Computed values

We ran HSE12s on CaSe3 [Cmcm] and found that its mean atomic volume is 27.4 Å³/atom. We ran HSE06+D3(BJ) on Ti2Nb2SeS [Imma] and found that its mean atomic volume is 16.2 Å³/atom.